Computed values

With DD-PBE0 on HSE06 geometries, we obtain for the calcium–silicon complex (Ca_{Ga}–Si_{Ga}) in wurtzite gallium mononitride (charge state +1, total spin 1/2, approximate point group C1) a total spin-up minus spin-down population of the Ca atoms of 0.04 electrons, a total spin-up minus spin-down population of the Ga atoms of -0.02 electrons, a total spin-up minus spin-down population of the N atoms of 0.98 electrons and a total spin-up minus spin-down population of the Si atoms of 0.00 electrons.
With DD-PBE0 on HSE06 geometries, we obtain for the calcium–chlorine complex (Ca_{Ga}–Cl_{O}) in monoclinic gallium sesquioxide (spin-1/2 center with net charge +1 and roughly C1 symmetry, on the oxygen site surrounded by 3 Ga at 1.91 Å on average and the gallium site surrounded by 6 O at 2.00 Å on average) a total spin-up minus spin-down population of the Ca atoms of 0.00 electrons, a total spin-up minus spin-down population of the Cl atoms of 0.00 electrons, a total spin-up minus spin-down population of the Ga atoms of -0.01 electrons and a total spin-up minus spin-down population of the O atoms of 1.02 electrons.